Calculated properties

h-BN (P6<sub>3</sub>/mmc), complex formed by a C-on-N substitution and a C-on-N substitution, at the measured lattice, charge -1, spin 1/2, about C2v symmetry, nucleus: B with 1 N at 1.47 Å and 2 C at 1.48 Å, 1.48 Å from the atom with the most spin by DD-PBE0 on HSE06 geometries → isotropic ¹¹B hyperfine coupling constant -22.7 MHz, A<sub>dip</sub>(¹¹B) (A∥ = A<sub>iso</sub> + 2A_dip) -3.76 MHz, ¹¹B quadrupolar coupling constant C<sub>Q</sub> 3.99 MHz, spin density integrated over the atom's Voronoi cell -0.040 electrons